crystal & space group & system & theory & remark & result \\
\hline
PbTi2Sr3O9 & P-3m1, No. 164 & - & HSE06 & - & calculated smallest direct gap 4.362 eV; hole effective mass (harmonic mean over directions) 1.111 m_0 \\
Ba3SrNb2O9 & P-3m1 & - & DD-RSH-CAM & - & calculated smallest direct gap 5.926 eV \\
delafossite silver aluminate & R-3m, No. 166 & +1% biaxial strain in the (0001) plane & HSE06 & - & calculated smallest direct gap 4.214 eV \\
Sr2SiO4 (strontium orthosilicate) & P21/m, No. 11 & - & HSE06 & - & calculated smallest direct gap 6.235 eV \\
KSeO2F & P21/m & +1.6% uniaxial strain along [100] & evGW0@r²SCAN & - & calculated smallest direct gap 7.595 eV \\
AlScCu2Se4 & I-42m, No. 121 & +0.5% biaxial strain in the (001) plane & BLYP & - & calculated smallest direct gap 1.109 eV \\
ordered TlAuSe1.5S0.5 & Amm2, No. 38 & - & HSE06 & doubtful & calculated smallest direct gap 1.311 eV \\
TiK2Br4Cl2 & I4/mmm, No. 139 & - & HSE12s & - & calculated smallest direct gap 2.790 eV \\